Calculations on Si$_2$GeO$_6$ (space group No. 5) (-2% equibiaxial strain in (001)) with GGA-PBEsol (remark: doubtful) yield a hole mass (harmonic mean over directions) of 3.844 m_e.

Calculations on Na$_2$GeO$_3$ (space group No. 36) (+1.5% equibiaxial strain in (001)) with GGA-PBE yield a hole mass (harmonic mean over directions) of 3.377 m_e, an energy relative to the unstrained cell of 1.922 meV/atom and a mean in-plane stress, positive in tension of 1.535 GPa.

Calculations on CsAuSe (space group No. 63) with PBE+SOC yield a hole mass (harmonic mean over directions) of 0.791 m_e.

With GGA-PBEsol, we obtain for Li2GeMoO6 (space group R-3) (at 8 GPa) a hole mass (harmonic mean over directions) of 1.794 m_e.

Calculations on ordered InGa$_{0.5}$Al$_{0.5}$O$_3$ (space group No. 8) (-3.6% equibiaxial strain in (100)) with GGA-PBEsol (remark: doubtful) yield a hole mass (harmonic mean over directions) of 1.540 m_e.

Calculations on LiAgCl$_2$ (space group No. 166) (-1% uniaxial deformation along [0001]) with r2SCAN meta-GGA yield a hole mass (harmonic mean over directions) of 1.077 m_e, an energy relative to the unstrained cell of 0.232 meV/atom and a uniaxial stress, positive in tension of -0.383 GPa.

With GGA-PBEsol, we obtain for KScHf$_2$O$_6$ (space group No. 38) a hole mass (harmonic mean over directions) of 1.755 m_e.

Calculations on cubic SrTiO3 (space group Pm-3m) (at 20 GPa) with DFT-LDA (remark: doubtful) yield a hole mass (harmonic mean over directions) of 1.036 m_e.

With rVV10, we obtain for SnF$_2$Br$_2$ (space group No. 65) (remark: doubtful) a hole mass (harmonic mean over directions) of 3.626 m_e.

With GGA-PBEsol, we obtain for InGaAlP$_3$ (space group No. 44) a hole mass (harmonic mean over directions) of 0.233 m_e.

Calculations on Hf$_2$ZrS$_6$ (space group No. 148) (+2.25% equibiaxial strain in (0001)) with PBE+D3(BJ) yield a hole mass (harmonic mean over directions) of 0.692 m_e, an energy relative to the unstrained cell of 10.58 meV/atom and a mean in-plane stress, positive in tension of 3.454 GPa.

With GGA-PBE, we obtain for Y2GeSiO7 (space group Cm) (+1.5% biaxial strain in the (010) plane, other dimensions held) (remark: doubtful) a hole mass (harmonic mean over directions) of 2.622 m_e.

Calculations on Ba$_2$ZrPbO$_6$ (space group No. 123) with r2SCAN meta-GGA yield a hole mass (harmonic mean over directions) of 0.625 m_e.

Calculations on defect chalcopyrite CdGa$_2$Se$_4$ (space group No. 82) (-3% equibiaxial strain in (001)) with GGA-PBEsol yield a hole mass (harmonic mean over directions) of 0.249 m_e, an energy relative to the unstrained cell of 6.851 meV/atom and a mean in-plane stress, positive in tension of -1.431 GPa.

With DFT-LDA, we obtain for ZnPb$_3$O$_4$ (space group No. 99) a hole mass (harmonic mean over directions) of 2.051 m_e.

With PBEsol+U, we obtain for CdZn5S6 (space group P3m1) (at 1 GPa) a hole mass (harmonic mean over directions) of 0.596 m_e.

Calculations on PbSi$_4$C$_5$ (space group No. 160) with GFN1-xTB (tight binding) yield a hole mass (harmonic mean over directions) of 1.454 m_e.

With r2SCAN+SOC, we obtain for Zr3HfO8 (space group P4/mmm) (at 6 GPa) a hole mass (harmonic mean over directions) of 0.717 m_e.

With GGA-PBEsol, we obtain for CsCa2Nb3O10 (space group P4/mmm) (remark: doubtful) a hole mass (harmonic mean over directions) of 2.250 m_e.

With GGA-PBE, we obtain for ordered Zr$_{0.75}$Ti$_{0.25}$O$_2$ (space group No. 25) a hole mass (harmonic mean over directions) of 1.588 m_e.

With GGA-PBE, we obtain for Na$_3$VAs$_2$Cl$_2$ (space group No. 42) a hole mass (harmonic mean over directions) of 0.911 m_e.

With r2SCAN meta-GGA, we obtain for W3MoS8 (space group Imm2) (+2% biaxial strain in the (010) plane, other dimensions held) a hole mass (harmonic mean over directions) of 0.587 m_e.

Calculations on ordered MgS$_{0.5}$Te$_{0.5}$ (space group No. 123) with GLLB-SC (remark: doubtful) yield a hole mass (harmonic mean over directions) of 0.425 m_e.

Calculations on ordered In$_{0.75}$Al$_{0.25}$N (space group No. 6) (+2% [100] uniaxial strain, lateral dimensions fixed) with DFT-LDA (remark: doubtful: the gap is so narrow that the bands may be inverted) yield a hole mass (harmonic mean over directions) of 0.126 m_e.